r²SCAN+rVV10 gives C16H16O5S (P-1) a mean Bader basin volume (C) of 10.0 Å³, a mean Bader basin volume (H) of 6.4 Å³, a mean Bader basin volume (O) of 16.3 Å³ and a mean Bader basin volume (S) of 5.5 Å³.
r2SCAN gives Ag7Au3In2 (Cmmm) a reflectance (450 nm) of 77 %, a reflectance (550 nm) of 85 %, a reflectance (633 nm) of 86 % and a reflectance (650 nm) of 86 %.
r²SCAN+rVV10 predicts that ZnCdAsI (R3m) has a field gradient Vzz (As) of 13.5 ×10²¹ V/m², a field gradient's asymmetry (As) of 0.00, a quadrupole coupling size (As) of 102 MHz, a highest NQR line (As) of 50.8 MHz, a field gradient Vzz (I) of -0.39 ×10²¹ V/m² and a field gradient's asymmetry (I) of 0.02.
r2SCAN gives Pt3Rh4Co2 (C2/m) a states at the Fermi level per eV per atom of its element (Co 3d) of 0.92, a states at the Fermi level per eV per atom of its element (Rh 4d) of 1.16 and a states at the Fermi level per eV per atom of its element (Pt 5d) of 0.72.
r²SCAN shifted to the HSE06 gap gives cobalt mercury tetraselenocyanate (HgCo(SeCN)4) (I-4) an onset of direct absorption at 1 per μm of 3.37 eV, a computed onset above band gap of 0.24 eV, an onset of direct absorption at 10 per μm of 3.41 eV, a direct absorption at 589 nm of 0.00 per μm and an efficiency of an ideal solar cell 0.5 μm thick by direct absorption of 1.7 %.
r2SCAN gives yttrium (Y) (Fmm2) a net moment of 0.00 μB per atom.
r²SCAN+U predicts that BaCo2P2O8 (R-3) has a net moment of 0.46 μB per atom.
r2SCAN predicts that Cu4PtPd3 (P4/mmm) has an elastic constant (C11) of 237 GPa, an elastic constant (C12) of 141 GPa, an elastic constant (C13) of 179 GPa, an elastic constant (C33) of 182 GPa, an elastic constant (C44) of 104 GPa and an elastic constant (C66) of 63.8 GPa.
HSE06 gives CdPb2TeO6 (C2/c) a computed band gap of 3.21 eV.
r2SCAN predicts that Sr3Cu2In3 (C2/m) has a permittivity at 633 nm (ε1) of -7.1 and a permittivity at 633 nm (ε2) of 12.
r²SCAN+U gives TiK2F5 (Pnma) a net moment of 0.12 μB per atom.
r2SCAN gives Ag4PdSr (P-6m2) an elastic constant (C11) of 115 GPa, an elastic constant (C12) of 56.7 GPa, an elastic constant (C13) of 59.1 GPa, an elastic constant (C33) of 148 GPa and an elastic constant (C44) of 30.1 GPa.
r²SCAN+U predicts that FeCu6O8 (Fm-3m) has an interband ε2 (3 eV) of 3.4 and an interband ε2 (5 eV) of 2.9.
HSE06 gives MgSmCsCl6 (P312) (remark: 4f levels left out) a computed least direct gap of 6.53 eV.
r2SCAN predicts that CaGeO4H2 (Cc) has an energy of formation of -1.98 eV per atom.
r²SCAN+U predicts that WNbO5 (C2/c) has an electron density of states mass of 2.4 m_e, an effective density of conduction states at 300 K of 9.4e+19 per cm³, a distance to the next conduction band of its spin of 0.24 eV, a hole mass of 5.2 m_e, a hole density of states mass of 13 m_e and an effective density of valence states at 300 K of 1.1e+21 per cm³.